DFT results

α-cristobalite SiO2(101) with 4.9 single silanols per nm², band of the bend of OH bonded to Si (one mode per cell) at the reacting site before the step Hf-O-H* + SiH(NMe2)3 → Hf-O-SiH(NMe2)2* + HNMe2 (earlier: HfCl4 binds at O-H and loses Cl as HCl, then H2O replaces the grafted group's Cl with OH, releasing HCl (three times)), 1.6 nm² cell by GGA-PBEsol (remark: not checked against measurements; rough, from few k-points) => in-plane infrared intensity Ix + Iy per cell 41 km/mol